Calculations on GdTa3O6 in P6322 with HSE06, on the structure from r2SCAN yield an ion-clamped dielectric constant from the HSE06 hybrid functional of 7.32.
Calculations on monoclinic CaO<sub>2</sub> in C2/c with HSE06, on the structure from r2SCAN yield an ion-clamped dielectric constant from the HSE06 hybrid functional of 3.02.
With HSE06, on the structure from r2SCAN, we obtain for orthorhombic Cs<sub>3</sub>PO<sub>4</sub> in Pnma an ion-clamped dielectric constant from the HSE06 hybrid functional of 2.61.
With HSE06, on the structure from r2SCAN+rVV10, we obtain for tetragonal SiSe<sub>2</sub> in I-42d an ion-clamped dielectric constant from the HSE06 hybrid functional of 5.81.
With HSE06, on the structure from r2SCAN, we obtain for monoclinic MgCdZn<sub>2</sub>As<sub>4</sub> in P2<sub>1</sub> an ion-clamped dielectric constant from the HSE06 hybrid functional of 14.05.
Calculations on orthorhombic Ti<sub>2</sub>SnO<sub>6</sub> in Pbcn with HSE06, on the structure from r2SCAN yield an ion-clamped dielectric constant from the HSE06 hybrid functional of 5.18.
With HSE06, on the structure from r2SCAN+rVV10, we obtain for Sb2S3 in R-3m an ion-clamped dielectric constant from the HSE06 hybrid functional of 14.61. As measured, Sb2S3 (phase not stated) has an electronic permittivity of 7.2 (single crystal, in the basal plane, 90 K, far-infrared reflectivity).
With HSE06, on the structure from r2SCAN, we obtain for hexagonal GdNb<sub>3</sub>O<sub>6</sub> in P6<sub>3</sub>22 an ion-clamped dielectric constant from the HSE06 hybrid functional of 8.10.